{"formula": "HfZrO4", "sg": "Pc", "case": "vacancy of Zr, polar orthorhombic phase, Hf and Zr in alternate (001) planes, charge -3, spin 1/2, about C1 symmetry, nucleus: Zr with 7 O at 2.01 to 2.28 Å, 2.13 Å from the atom with the most spin", "xc": "r2SCAN on HSE06 geometries", "remark": "this charge is never the stable one; the isotropic part is numerically unsure by about 3 MHz; the isotropic part lacks core polarization; in a test radical the isotropic part was over 25% off the all-electron value", "a_iso(⁹¹Zr) [MHz]": 9.88}